First-principles data

[LAK on r2SCAN geometries] low-density a-InGaZnO4 (ρ = 4.75 g/cm³), O atom (bonded to 1 In, 1 Ga and 1 Zn at 1.85 to 2.02 Å), melt-quench model no. 6, without defects (remark: such values missed their lab check; a learned potential made the glass): ¹⁷O quadrupole coupling constant (C_Q) = 4.96 MHz